Simulation summary

crystal; system; method; remark; Bader charge of Mo (ground state) [e]; Bader charge of Mo (with the core hole, counting its charge) [e]
adsorbate-free Mo(110); "surface Mo atom (bonded to 10 Mo, and to 2 C and N of the adsorbate; level with the adsorbate-free surface's top heavy atom) beside the adsorbed product of the step aniline → NHPh* + H* (aniline dissociates at a bond to H), surface concentration Γ = 0.89 nm⁻²"; r2SCAN on r2SCAN+rVV10 geometries; the product may have lower forms; 0.33; -0.12